The reaction Si-O + HF → Si-F + H-O of one molecule with one Si-O bond in low-density SiO2 glass (avg. over 3 typical bond sites) was studied in r2SCAN on r2SCAN+rVV10 geometries (remark: barely checked against measurements; the glass is a bond-switching model; probably about 0.2 eV too low, to judge by coupled cluster on molecules; at some sites the attacked bond doesn't fully break), where its transition-state energy (relative to the free gas and the empty glass) equals 1.04 eV and its activation barrier (from the molecule's lowest state beside the bond) equals 1.24 eV.
Within r²SCAN, an O atom (of a hydroxyl; neighbours Zn at 2.11 Å (which has 3 O), In at 2.16 Å (5 O), Ga at 2.28 Å (5 O); H at 0.965 Å; 0.97 Å from the defect) at interstitial H (charge -1; as a hydroxyl; nearest metals Zn at 2.6 Å, In at 2.7 Å, Ga at 2.7 Å, Zn at 2.8 Å and Ga at 2.9 Å) in low-density amorphous InGaZnO4 (4.75 g/cm³) (remark: such values missed their lab check; a learned potential made the glass; metals trap two of the electrons, and in HSE06 such forms are almost never as stable as charge +1; includes a lasting rearrangement of the glass) is found to have a quadrupole coupling C_Q of ¹⁷O of -6.74 MHz and a field-gradient asymmetry η of 0.65.